Calculated properties

[GGA-PBEsol] Ta [Im-3m], randomly placed Hf atoms on Ta sites, 12.0 per 100 lattice sites: closest Hf···Hf contact = 2.91 angstrom, smallest separation between any hafnium atom and its nearest tantalum neighbour = 2.78 angstrom, closest Ta···Ta contact = 2.70 angstrom
[GGA-PBEsol] scandium trialuminide [Pm-3m, #221], random distribution of Hf on the Sc sublattice, 12.0 defects per 100 lattice sites, i.e. 48% of the Sc sublattice: closest Hf···Hf contact = 4.05 angstrom, smallest separation between any hafnium atom and its nearest scandium neighbour = 4.04 angstrom, smallest separation between any hafnium atom and its nearest aluminum neighbour = 2.86 angstrom, closest Sc···Sc contact = 4.05 angstrom, smallest separation between any scandium atom and its nearest aluminum neighbour = 2.86 angstrom, closest Al···Al contact = 2.86 angstrom